Simulation summary

TiN(111), with a full layer of O in the places of the next N, and H on one O in three, F atom (in CHF2; bonded to C; accepting an H bond from O; one of 2 alike) of reacted CF2 (turned into CHF2 (with H from the slab, on O)), coverage 1.08 per nm² / r2SCAN+rVV10 (remark: an idealized termination; other products may be lower) / bond length F-C 1.36 Å / hydrogen-bond length from H to its acceptor (accepted from O) 2.15 Å / height above the adsorbate-free surface's top heavy atom 2.0 Å
Cl-doped wurtzite CdS (P6₃mc) with Cl on 1.39% of the S sites (2.8×10²⁰ cm⁻³), periodic neutral dopants, pristine r2SCAN+rVV10 cell / DFT (r2SCAN) (remark: not checked against measurements) / mean linear lattice strain if the cell were freed 0.138 % / lattice strain along c if the cell were freed 0.190 % / lattice strain perpendicular to c if the cell were freed 0.112 % / linear lattice strain per dopant density 4.97 Å³ / calculated change in the band gap from the dopants' lattice strain alone -0.012 eV
GaN (space group P6₃mc), O_i at the threading screw dislocation (b = c), screw dislocation, b = [0001], line parallel to b, lowest-energy core configuration found, 1 defect per 10.4 Å of dislocation length / DFT (r2SCAN) (remark: not checked against measurements) / transition level above the bulk valence band (+2/+1, at the core) 1.17 eV / transition level above the bulk valence band (+1/0, at the core) 1.21 eV / transition level above the bulk valence band (+2/+1, in the bulk) 0.99 eV / transition level above the bulk valence band (+1/0, in the bulk) 1.01 eV / transition level above the bulk valence band (0/-2, in the bulk) 2.14 eV
rutile TiO₂, Hg substituting for Ti, overall spin moment 0 μB when the defect charge is +2, 1 μB when it is +1 / HISS (remark: one charge is never the lowest (negative U); depends on the cell's size; such values missed their lab check) / vertical emission energy if radiative (electron capture at charge +2) 1.63 eV / vertical photoionization energy (electron release from charge +1) 3.94 eV
amorphous In-Ga-Zn-O (In:Ga:Zn = 5:1:6), In atom (neighbours O at 2.04, 2.05, 2.06 and 2.07 Å; nearest metal Zn at 3.10 Å; 4.34 Å from the defect) at an O vacancy with one H 2.7 Å away (charge 0; as H on metal; the missing O was bonded to 1 In and 3 Zn; the metals nearest to the vacant site are Zn at 1.9 Å, Zn at 2.0 Å, In at 2.2 Å, Zn at 2.2 Å and Zn at 3.1 Å) / DFT (r2SCAN) (remark: not checked against measurements; a learned potential made the glass; it may ionize in a larger cell; this method's Ga and In couplings were 30 to 70% too small in two measured radicals; the isotropic part lacks core polarization; this form is never the stable one in HSE06) / isotropic ¹¹⁵In hyperfine coupling 285 MHz / principal ¹¹⁵In hyperfine value (smallest in size) 281 MHz / principal ¹¹⁵In hyperfine value (middle in size) 282 MHz / principal ¹¹⁵In hyperfine value (largest in size) 291 MHz
a-Ga-Zn-O (cation ratio Ga:Zn = 2:1), O atom (bonded to 2 Ga and 1 Zn; 3.04 Å from the defect) at an O vacancy holding one H (charge +1; as H on metal; the missing O was bonded to 2 Ga and 1 Zn; nearest metals Ga at 1.8 Å, Zn at 2.1 Å, Ga at 2.7 Å, Ga at 3.6 Å and Ga at 3.6 Å) / HSE06 on r2SCAN geometries (remark: such values missed their lab check; a learned potential made the glass) / quadrupole coupling C_Q of ¹⁷O 6.78 MHz
bare AlN(10-10), gain peak (mostly the rock of CH3 bonded to N; the 3rd highest in wavenumber of 3 such) in the infrared difference spectrum (after less before, reacting groups only, field normal to the surface, 20 cm-1 line width) of the step Hf(NMe2)4 → Hf(NMe2)3* + NMe2*, 0.9 nm² cell / r2SCAN+rVV10 (remark: the product may have lower forms) / harmonic wavenumber 1081 cm-1
α-cristobalite SiO₂(101) with a surface NH₂ density of 4.9 nm⁻², etch step (*O)3Si(NH2) + HCl(g) → (*O)3SiCl + NH3(g) (HCl replacing NH2), computational cell spanning 1.63 nm² in the surface plane / HSE06-D3(BJ)//r2SCAN+rVV10 with a CCSD(T) cluster correction (remark: not checked against measurements; a proton is already shared or passed in the adsorbed state; the surface is metastable, as it has a lower form) / adsorption energy before reaction (negative if bound) -0.59 eV
Al₂O₃/Si(001) interface, Al atom (bonded to 4 O at 1.72 to 1.90 Å; 3.2 Å from the defect's centre; 5.9 Å into the amorphous Al2O3 from the other interface) at an O vacancy (charge +2; 6.7 Å into the amorphous Al2O3 from the interface) in a stack / PBEsol ΔSCF on HSE06 geometries (remark: atoms' shifts narrowly missed their lab check; one small model of the interface; includes a wider rearrangement of the stack; atoms move off their sites; a final state kept from drawing electrons into an empty level; the frozen core made Al's shifts 12% off in test molecules) / core-level Al 2p binding-energy shift (relative to the mean line inside the amorphous Al2O3 without the defect) 0.80 eV / initial-state part of the Al 2p shift (relative to the mean line inside the amorphous Al2O3 without the defect) 0.85 eV / final-state (screening) part of the Al 2p shift (relative to the mean line inside the amorphous Al2O3 without the defect) -0.05 eV
Ge4Se3S (space group P-1), H on S's site, an ordered alloy / r2SCAN+rVV10 / distance from the H atom to its nearest neighbour, Ge (charge +1) 1.80 Å / displacement of the H atom from the lattice site (charge +1) 0.94 Å / distance from the H atom to its nearest neighbour, Ge (charge -1) 1.63 Å / displacement of the H atom from the lattice site (charge -1) 1.06 Å
lone Cu ad-atom on Ag(110) / r2SCAN+rVV10 / energy change on exchange with a surface atom -0.026 eV
Si₀.₅Ge₀.₅(100)-(2×1) with one F per dimer atom, etch step (*Ge)GeF3 + F2(g) → *GeF + GeF4(g) (F2 breaking the last Ge-Ge back bond; once the site has reacted with 2 F2), simulation cell with a 1.22 nm² cross-section parallel to the surface / r2SCAN+rVV10 (remark: not checked against measurements; one random arrangement of the alloy) / reaction energy (from the separated reactants to the separated products) -5.24 eV